Simulation summary

At the PET-OMat-S+D3(BJ) (machine-learned potential) level, B3 CaTe (under 1.5 GPa) shows a relative enthalpy ΔH (vs. NiAs-type) of 416.2 meV per atom.